Simulation summary

At the hybrid DFT (HSE06) level, the (N_i–Sb_Si) defect complex in diamond cubic Si [Fd-3m] (charge +1, spin 1/2, about Cs symmetry, nucleus: Sb with 4 Si at 2.57 to 2.67 Å, part of the defect, 3.32 Å from the atom with the most spin) (remark: sensitive to the k-mesh; the isotropic part lacks core polarization) shows an isotropic HFCC a_iso of antimony-121 of 735 MHz and an axial hyperfine parameter b of ¹²¹Sb (A∥ = A_iso + 2b) of -33.0 MHz.
According to DD-PBE0 on HSE06 geometries, Sb_Zr in monoclinic ZrO2 (charge 0, spin 1/2, about C1 symmetry, nucleus: Sb with 6 O at 2.01 to 2.30 Å, part of the defect and with the most spin) (remark: this charge is never the stable one; the isotropic part lacks core polarization) has an isotropic HFCC a_iso of antimony-121 of 15810 MHz and an axial hyperfine parameter b of ¹²¹Sb (A∥ = A_iso + 2b) of 75.4 MHz.